Computed values

Crystal & Space group & Theory & Result \\
\hline
Mn$_{2}$Mg$_{2}$S$_{3}$Te & R3m, #160 & hybrid DFT (HSE06) & magnetic moment per atom 1.25 Bohr magnetons per atom \\
ordered Hf$_{2.5}$Zr$_{0.5}$N & C2, #5 & SevenNet-0 (machine-learned potential) & average volume per atom 17.7 Å^3/atom \\
MoCuSe$_{4}$ & P$\bar{1}$, #2 & PBEsol+SOC & average DOS within approximately ±0.4 eV of the Fermi level 0.532 states/eV per atom \\
InZrN2 & Fd-3m & MS-B86bl & average DOS within approximately ±0.4 eV of the Fermi level 0.362 states/eV per atom \\